Calculated properties

Q: What does r²SCAN give for Sc2ZrPt [Cmcm]?
A: The net magnetization is 0.12 μB/atom.

Task: estimate the r²SCAN result for Ba2Cu3ScO6 (barium copper scandium oxide) [P4/mmm].
Answer: net magnetization 0.00 μB/atom

Q: What does r²SCAN give for intermetallic Fe3IrPt6 [P2_1/m]?
A: The net magnetization is 1.30 μB/atom.

Task: estimate the r²SCAN result for intermetallic NbCoGa2 [P4/mmm].
Answer: net magnetization 0.00 μB/atom

Task: estimate the r²SCAN result for Al3 Cu2 Fe1 Sc2 Zr1 [Amm2].
Answer: net magnetization 0.00 μB/atom

Task: estimate the r2SCAN+U result for Na6Mn2V4O15 (sodium manganese vanadium oxide) [P2/c].
Answer: net magnetization 0.37 μB/atom

Q: What does r²SCAN give for Ca3Ni4As4 (calcium nickel arsenide) [Pmmm]?
A: The net magnetization is 0.00 μB/atom.

Q: What does r²SCAN give for Li8PuO6 (lithium plutonium oxide) [R-3]?
A: The net magnetization is 0.27 μB/atom.

Q: What does r2SCAN+rVV10 give for Cs4AcO4 (cesium actinium oxide) [C2/m]?
A: The net magnetization is 0.00 μB/atom.

Q: What does r²SCAN give for intermetallic Fe2CoNi8 [C2/m]?
A: The net magnetization is 1.20 μB/atom.

Experimentally, MnNi3 (Cu3Au type, Pm-3m) has a saturation moment per atom of 1.1 μB (0 K, ordered).
Q: What does r²SCAN give for intermetallic MnNi3 [Pmmn]?
A: The net magnetization is 1.41 μB/atom.

Task: estimate the r²SCAN result for Fe3NiSb4 (iron nickel antimonide) [P2/m].
Answer: net magnetization 0.00 μB/atom